DFT results

We ran HSE06 hybrid DFT on a Na2CdGeO4(100) slab (space group I-4, no. 82) (12.8 Å film) and found that its electron affinity is 3.85 eV.
We ran HSE03 on a (001)-oriented surface of lakargiite (CaZrO3) (8.3 Å film) and found that its electron affinity is 1.67 eV.
When an atomically thin sheet of Mo2SSe2Te (space group Cm, no. 8) (1 layer) is calculated with r2SCAN+rVV10 (remark: doubtful), the electron affinity is 3.60 eV.
We ran GGA-PBEsol on a (010) film of CdGeN2 (about 14 Å thick (on the ordered crystal's own axes), with Zn for the outermost Cd) and found that its electron affinity is 5.11 eV.
When a Li3LaAs2(10-10) slab (space group P-3m1, no. 164) (18.7 Å film) is calculated with DFT-LDA, the electron affinity is 3.89 eV.
We ran TASK on an atomically thin sheet of ThNI (space group P4/nmm, no. 129) (1 layer) and found that its electron affinity is 2.46 eV.
When a CsGeSbBr6(11-20) slab (space group P312, no. 149) (10.8 Å film) is calculated with GGA-PBEsol, the electron affinity is 3.86 eV.
When an InGa2AlO6(11-20) slab (space group R-3, no. 148) (10.3 Å film) is calculated with r2SCAN meta-GGA, the electron affinity is 4.85 eV.
We ran OFR2 on a Na3ScBr6(0001) slab (space group P-31c, no. 163) (12.9 Å film) and found that its electron affinity is 3.82 eV.
When a Cd3Hg2SeTe4(11-20) slab (space group R3m, no. 160) (6.8 Å film) is calculated with HSE06 hybrid DFT, the electron affinity is 3.77 eV.
We ran HSE06 hybrid DFT on a Sc2InGa2N5(001) slab (space group C2/m, no. 12) (9.9 Å film) and found that its electron affinity is 4.30 eV.
When a Ga2SiSe(110) slab (space group I-42d, no. 122) (10.0 Å film) is calculated with r2SCAN meta-GGA, the electron affinity is 4.22 eV.
We ran HSE06 hybrid DFT on a slab model of the (110) surface of Ga2NP (about 9 Å thick (on the ordered crystal's own axes)) and found that its electron affinity is 3.55 eV.
We ran TPSS on a Cs2ZrCl6(111) slab (space group Fm-3m, no. 225) (12.0 Å film) and found that its electron affinity is 2.95 eV.
When a SnPtO4(100) slab (space group Cmmm, no. 65) (6.5 Å film) is calculated with DFT-LDA, the electron affinity is 6.56 eV.
When a CaTaNO2(100) slab (space group I4/mcm, no. 140) (8.1 Å film) is calculated with SOGGA, the electron affinity is 3.31 eV.
When a GaBP2(11-20) slab (space group P3m1, no. 156) (8.7 Å film) is calculated with MS0, the electron affinity is 4.13 eV.
When a BaAuBiSe3(010) slab (space group P21/m, no. 11) (8.5 Å film) is calculated with HSE06 hybrid DFT (remark: doubtful: the cells may differ in a second way, such as a distortion that only some of them made, so their differences needn't come from the stated change), the electron affinity is 4.21 eV.
We ran GGA-PBEsol on the (101) surface of Pb2SSe (space group P4/nmm) (12.3 Å film) and found that its electron affinity is 3.95 eV.
When a LaAgSeTe(11-20) slab (space group R-3m, no. 166) (11.8 Å film) is calculated with DFT-LDA, the electron affinity is 3.30 eV.
We ran GGA-PBEsol on a GaAl4P4As(100) slab (space group Imm2, no. 44) (7.8 Å film) and found that its electron affinity is 4.36 eV.
When a Cd2Zn2S3Te(11-20) slab (space group R3m, no. 160) (10.1 Å film) is calculated with GGA-PBEsol, the electron affinity is 4.04 eV.
We ran HSE06 hybrid DFT on the (001) surface of Pb2O3 (space group Pnma) (11.7 Å film) (remark: doubtful: the cells may differ in a second way, such as a distortion that only some of them made, so their differences needn't come from the stated change) and found that its electron affinity is 3.52 eV.
When the (010) surface of MgHgS2 (space group Pmc21) (7.0 Å film) is calculated with HSEsol, the electron affinity is 4.25 eV.